First-principles data

## W self-diffusion along the Σ9 (221)[1-10] symmetric tilt grain boundary in bcc W
RPBE results
remark: the same calculation in r2SCAN missed its lab check
Arrhenius activation energy for diffusion along [1-10], including any point-defect formation term: 1.48 eV
Arrhenius activation energy for diffusion along [11-4], including any point-defect formation term: 2.50 eV

## diffusive transport of boron in the bulk of ruthenium
r²SCAN results
remark: this method missed its lab check
activation energy for diffusion (including any defect formation energy): 1.75 eV

## Mg migration along the Σ9 (221)[1-10] symmetrical tilt grain boundary in fcc Al
GGA-PBEsol results
remark: the same calculation in r2SCAN missed its lab check
Arrhenius activation energy for diffusion along [11-4], including any point-defect formation term: 0.96 eV

## Ru diffusion along the Σ11 (113)[1-10] symmetric tilt grain boundary in fcc Cu
RPBE results
remark: the same calculation in r2SCAN missed its lab check
Arrhenius activation energy for diffusion along [1-10], including any point-defect formation term: 1.49 eV
Arrhenius activation energy for diffusion along [33-2], including any point-defect formation term: 1.90 eV
activation energy in the easiest direction minus the bulk value: -0.71 eV
E_a,gb(min) − E_a,bulk + ΔE_seg: -0.68 eV

## S diffusion along the coincidence interface of Cu(111) with Ta-terminated trigonal Ta2N(0001), matched at 13:9 surface cells, rotated by 13.9°, Ta2N strained by -1.2% and -1.2%
r²SCAN results
remark: this method missed its lab check; an idealized interface
Arrhenius activation energy for diffusion along [-101], including any point-defect formation term: 1.71 eV
Arrhenius activation energy for diffusion along [1-21], including any point-defect formation term: 1.71 eV
activation energy in the easiest direction minus the bulk value: 0.24 eV
E_a,gb(min) − E_a,bulk + ΔE_seg: -0.89 eV

## Si diffusion in fcc Rh (bulk)
GGA-PBEsol results
remark: the same calculation in r2SCAN missed its lab check
activation energy for diffusion (including any defect formation energy): 3.24 eV

## Sn diffusion along the coincidence interface of Rh(111) with Ti-terminated TiN(111), matched at 16:13 surface cells, rotated by 13.9°, TiN strained by -0.4% and -0.4%
GGA-PBEsol results
remark: the same calculation in r2SCAN missed its lab check; an idealized interface; metastable, as the host can rebuild around the defect
Arrhenius activation energy for diffusion along [-101], including any point-defect formation term: 3.38 eV
Arrhenius activation energy for diffusion along [1-21], including any point-defect formation term: 3.38 eV
activation energy in the easiest direction minus the bulk value: -0.37 eV
E_a,gb(min) − E_a,bulk + ΔE_seg: -0.59 eV

## Sn diffusion along the Σ3 (112)[1-10] symmetric tilt grain boundary in bcc Mo
RPBE results
remark: the same calculation in r2SCAN missed its lab check
Arrhenius activation energy for diffusion along [1-10], including any point-defect formation term: 3.57 eV
Arrhenius activation energy for diffusion along [11-1], including any point-defect formation term: 3.31 eV
activation energy in the easiest direction minus the bulk value: -0.40 eV
E_a,gb(min) − E_a,bulk + ΔE_seg: -0.64 eV

## O diffusion along the Σ9 (221)[1-10] symmetric tilt grain boundary in fcc Ag
GGA-PBEsol results
remark: the same calculation in r2SCAN missed its lab check
Arrhenius activation energy for diffusion along [1-10], including any point-defect formation term: 0.18 eV
Arrhenius activation energy for diffusion along [11-4], including any point-defect formation term: 1.13 eV
activation energy in the easiest direction minus the bulk value: -0.29 eV
E_a,gb(min) − E_a,bulk + ΔE_seg: -1.18 eV

## C diffusion along the coincidence interface of Ir(111) with two sheets of graphene, supercell with 13:16 surface unit cells, rotation angle 13.9°, in-plane strains in graphene of -0.5% and -0.5%
rev-vdW-DF2 results
remark: the same calculation in r2SCAN missed its lab check; an idealized interface
Arrhenius activation energy for diffusion along [-101], including any point-defect formation term: 0.89 eV
Arrhenius activation energy for diffusion along [1-21], including any point-defect formation term: 0.89 eV
activation energy in the easiest direction minus the bulk value: -0.68 eV
E_a,gb(min) − E_a,bulk + ΔE_seg: -2.70 eV

## Mo self-diffusion along the coincidence interface of Mo(110) with two sheets of graphene, supercell with 16:22 surface unit cells, rotation angle 6.2°, in-plane strains in graphene of -0.1% and -2.6%
r²SCAN+rVV10 results
remark: the same calculation in r2SCAN missed its lab check; an idealized interface
Arrhenius activation energy for diffusion along [-111], including any point-defect formation term: 2.44 eV
Arrhenius activation energy for diffusion along [1-12], including any point-defect formation term: 2.44 eV
activation energy in the easiest direction minus the bulk value: -2.12 eV